First-principles data

| crystal | space group | theory | remark | calculated smallest direct gap [eV] |
|---|---|---|---|---|
| MnBSi | P2_1/m | HISS | doubtful | 1.102 |